DFT results

At the r²SCAN+U level, Ba4Fe4O9 in Cmmm shows an E_form of -2.26 eV/atom.

At the DFT-PBE level, Ni9Ga in P4/m, tetragonal (spin-unpolarized) shows a mean atomic volume of 11.1 Å³/atom.